Calculated properties

| Crystal | Space group | System | Method | Ionization energy [eV] | experimental value |
|---|---|---|---|---|---|
| wurtzite GaN | P63mc | (10-10) surface, 11.0 Å film | LDA | 5.94 | GaN (P63mc): ionisation energy = 7.5 eV (p-type; sum of electron affinity and band gap) |
| aluminum monoxycarbide(100) slab | Ima2 | d<sub>slab</sub> = 7.9 Å | PBE | 4.86 | - |